Calculated properties

DFT (PBEsol) gives interstitial H in a stack of amorphous SiO2 between Ru(0001) electrodes with 1.1 more O per nm² (1.1 Å from the electrode's outer plane at interface 1, 10.5×10¹³ per cm²) (remark: one site in one model) a number of Bader electrons that the electrode gains from the defect of -0.23 and a Bader charge of the H atom of -0.24 e.

r2SCAN+rVV10 gives a free-standing (101) film of 8 cation layers cut from polar orthorhombic (Pca21) HfO2 (polar axis c, with 1 × (F⁻ added on the positive face and H⁺ added on the negative face) per 36 Å² cell) (remark: not checked against measurements) a mean bond length in cation layer 1 (counted from the polarization's positive face) of 2.061 Å, a mean bond length in cation layer 2 (counted from the polarization's positive face) of 2.153 Å, a mean bond length in cation layer 3 (counted from the polarization's positive face) of 2.141 Å, a mean bond length in cation layer 4 (counted from the polarization's positive face) of 2.133 Å, a mean bond length in cation layer 5 (counted from the polarization's positive face) of 2.132 Å and a mean bond length in cation layer 6 (counted from the polarization's positive face) of 2.130 Å.

RPBE//rev-vdW-DF2 gives RuO3 on RuAl(100) with Al termination and an O precoverage of 16.7 per nm² (lateral cell area: 1.07 nm²) (remark: the same calculation in rev-vdW-DF2 missed its lab check on clean surfaces; the surface itself rearranges; the layer rearranges into a lower form than its reference; an adsorbed state may be short-lived; the layer has a lower arrangement that the search missed) an adsorption energy (negative if bound) of -1.10 eV and a change in adsorption energy from the clean surface (positive if weaker) of 4.22 eV.

LAK with a full core hole on r2SCAN geometries predicts that an O atom (neighbours Ga at 1.88 Å (which has 4 O), Ga at 1.90 Å (4 O), Ga at 1.99 Å (5 O); 3.3 Å from the defect) at an O vacancy (charge +2; the missing O was bonded to 1 In, 1 Ga and 1 Zn; nearest metals Zn at 2.4 Å, In at 2.5 Å, Ga at 2.8 Å, Zn at 3.1 Å and Zn at 3.3 Å) in amorphous In-Ga-Zn oxide (In:Ga:Zn = 1:3:2) (1 eV broadening, energy scale calibrated to ZnO's measured peak) (remark: not checked against measurements; a learned potential made the glass) has a peak cross-section of the O K-edge absorption (1st of 3 peaks) of 1.22 Mb, a peak cross-section of the O K-edge absorption (2nd of 3 peaks) of 0.58 Mb and a peak cross-section of the O K-edge absorption (3rd of 3 peaks) of 0.63 Mb.

LAK + defect scattering theory gives a silicon-on-platinum antisite in PtSi (platinum monosilicide) (Pnma) (remark: not checked against measurements; the crystal distorts easily, so it may depend on the cell) a residual resistivity in the dilute limit (averaged over directions) of 48.2 μΩ cm per at.%.

hybrid DFT (HSE06) predicts that an N vacancy near the interface of Si3N4 on the polar faces of GaN (3.9 Å into the GaN from interface 1, the Ga face, (0001), of GaN against Si3N4, at a site bonded to 4 Ga) (remark: one site in one model; a metastable level; this method missed its lab check) has a transition level above valence band of GaN (+3/+2) of 0.51 eV, a transition level below conduction band of GaN (+3/+2) of 2.70 eV, a transition level above valence band of amorphous Si3N4 (+3/+2) of -0.04 eV, a transition level below conduction band of amorphous Si3N4 (+3/+2) of 4.49 eV, a transition level above valence band of GaN (+2/+1) of 0.42 eV and a transition level below conduction band of GaN (+2/+1) of 2.79 eV.

DFT (r2SCAN) gives F segregant at the Al-terminated Ir(111)/α-Al2O3(0001) coincidence interface (solute at the most stable interstitial site, one per 0.77 nm², 3:1 coincidence cell, 30° rotation, Al2O3 strained by -1.1% and -1.1%) (remark: not checked against measurements; an idealized interface, with no sites tried inside the Al2O3; the cell's two interfaces act on each other across the thin layer) a segregation energy from a substitutional site in bulk Ir (negative if bound) of -1.43 eV.

ωB97M-V/SMD//B3LYP-D4 gives the aqueous cleavage of the Si-H bond of SiH2(GeH3)-H (a cluster model of SiGe) by F⁻ (3 further explicit waters, etchant at 1 mol/L, associative path) (remark: this method missed its lab check) a gas-phase electronic part of the Gibbs energy barrier at 25 °C of 6.6 kJ/mol, a continuum solvation part of the Gibbs energy barrier at 25 °C of 56.4 kJ/mol, a zero-point part of the Gibbs energy barrier at 25 °C of 0.5 kJ/mol, a thermal enthalpy part of the Gibbs energy barrier at 25 °C of -2.1 kJ/mol and an entropic (-TΔS) part of the Gibbs energy barrier at 25 °C of 54.4 kJ/mol.